First-principles data

trigonal WMoN2 (space group P3m1), +2% biaxial strain in the (0001) plane | DFT-PBEsol | calculated band gap 0.0 eV
tetragonal MgAg2SiTe4 (space group I-4) | DFT-PBEsol | volume 30 Å³/atom
trigonal SnSi3C2Ge2 (space group P3m1) | PET-MAD-S 1.6 (machine-learned potential) | bulk modulus 107 GPa
orthorhombic InAl2PAs2 (space group Imm2), +2.4% biaxial strain in the (010) plane, other dimensions held | GFN1-xTB (tight binding) | energy relative to the unstrained cell 11.61 meV/atom | mean in-plane stress, positive in tension 3.199 GPa
hexagonal niobium phosphide (NbP) (space group P6_3/mmc), started as wurtzite | DFT (LDA) (remark: doubtful) | mean Fermi velocity 4.254 10⁵ m/s
cubic Ta2MoOs (space group Fm-3m) | DFT (LDA) | density of states within about 0.2 eV of the Fermi level 0.286 states/eV per atom | mean Fermi velocity 5.170 10⁵ m/s
In2GaN2As (space group P3m1) | PET-OMAD-S (machine-learned potential) | volume 18 Å³/atom
hexagonal W3NbS8 (space group P-6m2), +1.5% biaxial strain in the (0001) plane | GFN1-xTB (tight binding) | density of states within about 0.4 eV of the Fermi level 0.259 states/eV per atom | energy relative to the unstrained cell 5.124 meV/atom | mean in-plane stress, positive in tension 3.062 GPa
CrZrCN (space group R3m) | DFT-PBE (remark: not the ground state) | density of states within about 0.2 eV of the Fermi level 0.490 states/eV per atom | mean Fermi velocity 3.244 10⁵ m/s | spin polarisation near the Fermi level 52.70 % | largest spin moment on one atom 2.364 μB | Drude plasma energy (mean over directions) 4.489 eV | Drude plasma energy (in the basal plane) 4.377 eV
B2 cobalt aluminide (space group Pm-3m), -1% biaxial strain in the (001) plane | EAM (force field) | energy relative to the unstrained cell 0.175 meV/atom | mean in-plane stress, positive in tension -0.005 GPa
L12 TiPd3, on the lattice of TiZn3 | WC (remark: doubtful) | density of states within about 0.2 eV of the Fermi level 0.325 states/eV per atom
AlInN2 (space group R-3m), on the lattice of ScInN2 | DFT-PBEsol | elastic constant C33 319.3 GPa | elastic constant C44 76.11 GPa | Poisson's ratio (Hill average) 0.332 | longitudinal speed of sound in a polycrystal 5.352 km/s | transverse speed of sound in a polycrystal 2.687 km/s | elastic Debye temperature 393.1 K
cubic KLaTiNbO6 (space group F-43m), +1.6% uniaxial strain along [111] | DFT-PBE | calculated band gap 0.0 eV
CoPt2Ni2Si4 (space group P3m1) | DFT-PBEsol | density of states within about 0.2 eV of the Fermi level 0.492 states/eV per atom
Be2MnCo (space group Fm-3m) | r²SCAN+rVV10 (remark: doubtful: it includes the strain energy of another functional's geometry) | formation energy -0.2 eV/atom
monoclinic Li4YNbO6 (space group C2) | LAK | calculated smallest direct gap 4.150 eV
tungsten disulfide (WS2), two-dimensional structure, +3% biaxial strain in its plane | PET-OMAD-S (machine-learned potential) | energy relative to the unstrained cell 28.59 meV/atom | mean in-plane stress, positive in tension 5.001 N/m
Ba2CaWO6 (space group I4/m), -1.2% biaxial strain in the (110) plane | DFT-PBEsol (remark: doubtful) | hole mass (harmonic mean over directions) 3.288 m_e
fluorite-type SiO2 (space group Fm-3m) | HSE06@PBE | calculated band gap 3.6 eV [experiment: SiO2 (phase not stated): band gap 9.0 eV (300 K)]
SnLa2TiO6 (space group R-3) | DFT-HSE06 | calculated band gap 2.0 eV
monoclinic Nb2TiVO8 (space group C2/m) | r²SCAN+rVV10 | density of states within about 0.4 eV of the Fermi level 0.332 states/eV per atom | spin polarisation near the Fermi level 60.21 % | largest spin moment on one atom 1.916 μB
hexagonal WMoTe4 (space group P-6m2), -1.5% biaxial strain in the (0001) plane | rev-vdW-DF2 | volume 25 Å³/atom
B6N5Sb (space group Cm) | GFN1-xTB (tight binding) | lowest optical phonon at the zone centre (negative if imaginary) 123.4 cm⁻¹
orthorhombic silicon carbide (SiC) (space group Imm2), -4.5% biaxial strain in the (001) plane | DFT-PBEsol | energy relative to the unstrained cell 55.81 meV/atom | mean in-plane stress, positive in tension -18.51 GPa
orthorhombic EuRhAl4 (space group Pmma) | PBE+U | magnetic moment 0.0 μB/atom
rhombohedral Ga2Al3N4As (space group R3m) | MACE-MPA-0 (machine-learned potential) | lowest optical phonon at the zone centre (negative if imaginary) 38.33 cm⁻¹
SnGe5N8 (space group Pm), -3.6% biaxial strain in the (001) plane | HSEsol | calculated band gap 3.1 eV
tetragonal Pb2CdSn3Te6 (space group P4/mmm) | revTPSS (remark: doubtful: it includes the strain energy of another functional's geometry) | formation energy -0.3 eV/atom
monoclinic Nb4AsP3 (space group C2) | PET-MAD-S 1.6 (machine-learned potential) | volume 16 Å³/atom
monoclinic HfPtTe4 (space group P2/m), on the lattice of MoPtTe4 | rev-vdW-DF2 | density of states within about 0.2 eV of the Fermi level 0.430 states/eV per atom
tetragonal tungsten disilicide, +2% uniaxial strain along [001] | PET-OMat-S (machine-learned potential) | energy relative to the unstrained cell 7.064 meV/atom | uniaxial stress, positive in tension 8.089 GPa
monoclinic InScO3 (space group P2/m) | DFT-PBE | formation energy -2.4 eV/atom